Calculated properties

Q: What does r²SCAN give for MgAgIn2 (P4/mmm)?
A: The bulk modulus B$_{0}$ is 58 GPa.

Task: estimate the r²SCAN result for the (02-21) surface of La3Zn3Ge2SbO14 (P321) (remark: may be polar).
Answer: surface energy γ 1.07 J m-2

Q: What does r²SCAN give for orthorhombic Ga$_{3}$Ca$_{2}$Ge (No. 25)?
A: The second-largest principal plasma energy ħω_p as a fraction of the largest is 0.90, the solar absorptance of a flat surface is 56 %, the daylight transmittance at a film thickness of 200 nm is 0.00 %, the plasmonic FOM (−Re ε/Im ε) at 555 nm is 0.00, the 555 nm reflectivity is 49 % and the reflectance difference between polarizations at 555 nm is 32 points.

Q: What does strained cells' levels (r²SCAN, without spin-orbit coupling) give for orthorhombic CdMg$_{2}$S$_{3}$ (No. 36) (temperature: 600, bands: hse06, carriers: electrons, doping: 19)?
A: The conduction-band deformation potential is 3.2 eV.

Task: estimate the r²SCAN+rVV10 result for tetragonal Co$_{2}$KAs$_{2}$ (No. 139).
Answer: magnetization M 0.00 Bohr magnetons per atom

Q: What does r²SCAN give for tetragonal Ni$_{2}$ErSi$_{2}$ (No. 139)?
A: The bulk resistivity at room temperature is 16.7 μΩ-cm.

Q: What does r²SCAN give for tetragonal RhZr$_{3}$ (No. 121) (no spin)?
A: The G-modulus is 14.4 GPa and the Young modulus is 41.5 GPa.

Task: estimate the r²SCAN result for cubic Fe$_{13}$Si$_{3}$ (No. 221).
Answer: G-modulus 47 GPa and Young modulus 130 GPa